Calculated properties

PBEsol run on Cu2NiIn [Cmcm, No. 63] (remark: doubtful: two programs disagree under PBEsol) finished: optical reflectance for 589 nm light = 59.15 %, 589 nm extinction coefficient = 3.462